We ran ωB97M-V//ωB97X-D3(BJ) on gaseous AlMe2(OAc) (name: (acetato)dimethylaluminium) (remark: not checked against measurements) and found that its vertical ionization energy is 9.72 eV and its adiabatic IP is 8.85 eV.
We ran ωB97M-V//ωB97X-D3(BJ) on gaseous CHFBrI (name: bromofluoroiodomethane) and found that its vertical ionization energy is 9.84 eV.
When gaseous Zr(CH2SiMe3)Cl3 (name: trichloro(trimethylsilylmethyl)zirconium) is calculated with PBE0-D3(BJ)//ωB97X-D3(BJ) (remark: not checked against measurements), the vertical ionization energy is 9.45 eV, the first adiabatic ionization energy (cation relaxes to a rearranged structure) is 8.75 eV, the vertical first electron affinity is 0.68 eV, the electron affinity (adiabatic) is 1.23 eV and the first VDE of the corresponding monoanion is 1.84 eV.
When gaseous MoMeCl (name: chloro(methyl)molybdenum) is calculated with CCSD(T)//ωB97X-D3(BJ) (remark: not checked against measurements), the vertical ionization energy is 8.23 eV, the adiabatic IP is 8.09 eV, the electron affinity (adiabatic) is 1.60 eV and the first VDE of the corresponding monoanion is 2.44 eV.
We ran B2GP-PLYP-D3(BJ)//ωB97X-D3(BJ) on gaseous SiF3(OSiH3) (name: trifluoro(siloxy)silane) (remark: not checked against measurements) and found that its vertical ionization energy is 12.32 eV and its adiabatic IP is 11.21 eV.
We ran B2GP-PLYP-D3(BJ)//ωB97X-D3(BJ) on gaseous SiClI3 (name: chlorotriiodosilane) and found that its vertical ionization energy is 9.32 eV.
When gaseous V(OH)4 (name: tetrahydroxovanadium) is calculated with CCSD(T)//ωB97X-D3(BJ) (remark: not checked against measurements; a large triples correction), the vertical ionization energy is 8.38 eV, the adiabatic IP is 7.77 eV, the vertical first electron affinity is 0.48 eV, the electron affinity (adiabatic) is 1.34 eV and the first VDE of the corresponding monoanion is 2.14 eV.
We ran PBE0-D3(BJ)//ωB97X-D3(BJ) on gaseous HfCl4(PH3) (name: tetrachloro(phosphine)hafnium) (remark: not checked against measurements) and found that its vertical ionization energy is 10.17 eV, its adiabatic IP is 9.51 eV, its vertical first electron affinity is 0.62 eV, its electron affinity (adiabatic) is 1.09 eV and its first VDE of the corresponding monoanion is 1.87 eV.
We ran B2GP-PLYP-D3(BJ)//ωB97X-D3(BJ) on gaseous AsH3 (name: arsine) and found that its vertical ionization energy is 10.38 eV and its adiabatic IP is 9.65 eV.
When gaseous TiCp(OH)2 (name: (cyclopentadienyl)dihydroxotitanium) is calculated with r²SCAN-D4//ωB97X-D3(BJ) (remark: not checked against measurements), the vertical ionization energy is 6.68 eV and the adiabatic IP is 6.58 eV.
We ran B2GP-PLYP-D3(BJ)//ωB97X-D3(BJ) on gaseous AlMe2(OPh) (name: dimethyl(phenoxo)aluminium) (remark: not checked against measurements) and found that its vertical ionization energy is 8.30 eV, its adiabatic IP is 7.89 eV, its electron affinity (adiabatic) is 0.22 eV and its first VDE of the corresponding monoanion is 1.18 eV.
When gaseous Cu(thd) (name: (2,2,6,6-tetramethyl-3,5-heptanedionato)copper) is calculated with ωB97M-V//ωB97X-D3(BJ) (remark: not checked against measurements; the double hybrid and the other functionals disagree), the vertical ionization energy is 7.89 eV and the adiabatic IP is 7.52 eV.
We ran r²SCAN-D4//ωB97X-D3(BJ) on gaseous Rh(CO)(PMe3) (name: carbonyl(trimethylphosphine)rhodium) (remark: not checked against measurements) and found that its vertical ionization energy is 6.71 eV, its adiabatic IP is 5.95 eV, its vertical first electron affinity is 0.86 eV, its electron affinity (adiabatic) is 1.33 eV and its first VDE of the corresponding monoanion is 1.71 eV.
When gaseous BrO2 (name: bromine dioxide) is calculated with CCSD(T)//ωB97X-D3(BJ) (remark: not checked against measurements), the vertical ionization energy is 10.54 eV, the adiabatic IP is 10.50 eV, the vertical first electron affinity is 2.17 eV, the electron affinity (adiabatic) is 2.49 eV and the first VDE of the corresponding monoanion is 2.57 eV.
When gaseous As(SH)3 (name: tris(sulfanyl)arsine) is calculated with CCSD(T)//ωB97X-D3(BJ) (remark: not checked against measurements), the vertical ionization energy is 9.02 eV, the adiabatic IP is 8.80 eV, the electron affinity (adiabatic) is 0.93 eV and the first VDE of the corresponding monoanion is 2.65 eV.
When gaseous ZrCl(OEt) (name: chloro(ethoxo)zirconium) is calculated with CCSD(T)//ωB97X-D3(BJ) (remark: not checked against measurements; a ground state's spin is unsure; not a one-electron transition, so may not be a spectrum's first strong band), the vertical ionization energy is 6.74 eV.
When gaseous LaFCl2 (name: dichlorofluorolanthanum) is calculated with PBE0-D3(BJ)//ωB97X-D3(BJ), the vertical ionization energy is 10.76 eV.
When gaseous RhO(OH) (name: hydroxooxorhodium) is calculated with ωB97M-V//ωB97X-D3(BJ) (remark: not checked against measurements), the vertical ionization energy is 9.54 eV, the adiabatic IP is 9.41 eV, the vertical first electron affinity is 1.94 eV, the electron affinity (adiabatic) is 2.34 eV and the first VDE of the corresponding monoanion is 2.64 eV.
When gaseous C3H8 (name: propane) is calculated with PBE0-D3(BJ)//ωB97X-D3(BJ), the vertical ionization energy is 11.50 eV and the adiabatic IP is 10.55 eV.
When gaseous Zr(NMe2)2(OH) (name: bis(dimethylamido)(hydroxo)zirconium) is calculated with PBE0-D3(BJ)//ωB97X-D3(BJ) (remark: not checked against measurements), the vertical ionization energy is 5.59 eV, the adiabatic IP is 5.49 eV, the vertical first electron affinity is 0.00 eV, the electron affinity (adiabatic) is 0.12 eV and the first VDE of the corresponding monoanion is 0.31 eV.
When gaseous pyrazole is calculated with B2GP-PLYP-D3(BJ)//ωB97X-D3(BJ), the vertical ionization energy is 9.59 eV and the adiabatic IP is 9.29 eV.
We ran r²SCAN-D4//ωB97X-D3(BJ) on gaseous SiMe3(vinyl) (name: vinyltrimethylsilane) (remark: not checked against measurements) and found that its vertical ionization energy is 9.26 eV and its adiabatic IP is 8.77 eV.
We ran CCSD(T)//ωB97X-D3(BJ) on gaseous MoH2Cl3 (name: trichlorodihydridomolybdenum) (remark: not checked against measurements) and found that its vertical ionization energy is 8.93 eV, its first adiabatic ionization energy (cation relaxes to a rearranged structure) is 8.47 eV, its vertical first electron affinity is 1.95 eV, its electron affinity (adiabatic) is 2.65 eV and its first VDE of the corresponding monoanion is 3.31 eV.
We ran r²SCAN-D4//ωB97X-D3(BJ) on gaseous TaCl4(OiPr) (name: tetrachloro(isopropoxo)tantalum) (remark: not checked against measurements) and found that its vertical ionization energy is 9.96 eV, its adiabatic IP is 9.41 eV, its vertical first electron affinity is 1.55 eV, its electron affinity (adiabatic) is 1.85 eV and its first VDE of the corresponding monoanion is 2.13 eV.
We ran r²SCAN-D4//ωB97X-D3(BJ) on gaseous Zr(O)H (name: hydridooxozirconium) (remark: not checked against measurements) and found that its vertical ionization energy is 7.13 eV, its adiabatic IP is 7.08 eV, its vertical first electron affinity is 0.91 eV, its electron affinity (adiabatic) is 1.14 eV and its first VDE of the corresponding monoanion is 1.16 eV.
We ran PBE0-D3(BJ)//ωB97X-D3(BJ) on gaseous PCl2(SMe) (name: dichloro(methanethiolato)phosphine) (remark: not checked against measurements) and found that its vertical ionization energy is 9.55 eV, its adiabatic IP is 8.77 eV, its electron affinity (adiabatic) is 1.23 eV and its first VDE of the corresponding monoanion is 3.03 eV.
When gaseous B(OMe) (name: methoxoboron) is calculated with PBE0-D3(BJ)//ωB97X-D3(BJ) (remark: not checked against measurements), the vertical ionization energy is 9.13 eV and the adiabatic IP is 8.82 eV.
When gaseous MoOF (name: fluorooxomolybdenum) is calculated with ωB97M-V//ωB97X-D3(BJ) (remark: not checked against measurements), the vertical ionization energy is 8.54 eV, the adiabatic IP is 8.39 eV, the vertical first electron affinity is 1.33 eV, the electron affinity (adiabatic) is 1.38 eV and the first VDE of the corresponding monoanion is 1.42 eV.
When gaseous Ru(CO)2(CNMe) (name: dicarbonyl(methyl isocyanide)ruthenium) is calculated with PBE0-D3(BJ)//ωB97X-D3(BJ) (remark: not checked against measurements), the vertical ionization energy is 6.56 eV, the adiabatic IP is 6.47 eV, the vertical first electron affinity is 0.80 eV, the electron affinity (adiabatic) is 1.27 eV and the first VDE of the corresponding monoanion is 1.89 eV.
When gaseous TeO2(OH) (name: hydroxodioxotellurium) is calculated with CCSD(T)//ωB97X-D3(BJ) (remark: not checked against measurements), the vertical ionization energy is 10.77 eV, the first adiabatic ionization energy (cation relaxes to a rearranged structure) is 9.29 eV, the vertical first electron affinity is 3.76 eV, the electron affinity (adiabatic) is 4.13 eV and the first VDE of the corresponding monoanion is 4.28 eV.
When gaseous PdH (name: palladium monohydride) is calculated with r²SCAN-D4//ωB97X-D3(BJ) (remark: not checked against measurements), the vertical ionization energy is 8.88 eV, the adiabatic IP is 8.85 eV, the vertical first electron affinity is 1.28 eV, the electron affinity (adiabatic) is 1.29 eV and the first VDE of the corresponding monoanion is 1.28 eV.
We ran r²SCAN-D4//ωB97X-D3(BJ) on gaseous TaEtCl3 (name: trichloro(ethyl)tantalum) (remark: not checked against measurements) and found that its vertical ionization energy is 6.98 eV, its first adiabatic ionization energy (cation relaxes to a rearranged structure) is 6.54 eV and its vertical first electron affinity is 1.04 eV.